First-principles data

## vacuum-separated HfO$_{2}$ (111) slab containing 5 cation planes and constructed from the non-centrosymmetric orthorhombic structure (space group Pca2_1), c-axis polarization, 45 Å² cell, 1 H$_{2}$O added to each surface, 1 H⁺ relocated from the positively poled to the negatively poled surface
r2SCAN+rVV10 results
remark: not checked against measurements
average Bader charge on the cations of cation plane 1, counting from the surface with positive polarization charge: 2.64 e
average Bader charge on the cations of cation plane 2, counting from the surface with positive polarization charge: 2.66 e
average Bader charge on the cations of cation plane 3, counting from the surface with positive polarization charge: 2.67 e
average Bader charge on the cations of cation plane 4, counting from the surface with positive polarization charge: 2.67 e
average Bader charge on the cations of cation plane 5, counting from the surface with positive polarization charge: 2.65 e

## vacuum-separated ZrO$_{2}$ (101) slab containing 5 cation planes and constructed from the non-centrosymmetric orthorhombic structure (space group Pca2_1), bulk polarization along c, pristine surfaces, named by the polarization of the unrelaxed slab
r2SCAN+rVV10 results
remark: not checked against measurements; the film left that phase as it relaxed, and what it became depends on the search
average Bader charge on the cations of cation plane 1, counting from the surface with positive polarization charge: 2.60 e
average Bader charge on the cations of cation plane 2, counting from the surface with positive polarization charge: 2.66 e
average Bader charge on the cations of cation plane 3, counting from the surface with positive polarization charge: 2.67 e
average Bader charge on the cations of cation plane 4, counting from the surface with positive polarization charge: 2.66 e
average Bader charge on the cations of cation plane 5, counting from the surface with positive polarization charge: 2.60 e

## vacuum-separated Hf$_{0.5}$Zr$_{0.5}$O$_{2}$ (111) slab containing 5 cation planes and constructed from the non-centrosymmetric orthorhombic structure (space group Pca2_1), polarization along the c axis, alternating Hf/Zr layers, coverage of 1 HF per 45 Å² on each surface
r2SCAN+rVV10 results
remark: not checked against measurements
average Bader charge on the cations of cation plane 1, counting from the surface with positive polarization charge: 2.66 e
average Bader charge on the cations of cation plane 2, counting from the surface with positive polarization charge: 2.67 e
average Bader charge on the cations of cation plane 3, counting from the surface with positive polarization charge: 2.67 e
average Bader charge on the cations of cation plane 4, counting from the surface with positive polarization charge: 2.67 e
average Bader charge on the cations of cation plane 5, counting from the surface with positive polarization charge: 2.67 e